| Formula | Symmetry | Case | Method | Remark | E_surf [J/m^2] |
|---|---|---|---|---|---|
| LiCaSbSiO₆(102) surface | P4₂/n | - | r2SCAN | may be polar | 1.36 |
| WRe intermetallic | P4/nmm | (112) face | r2SCAN | - | 3.42 |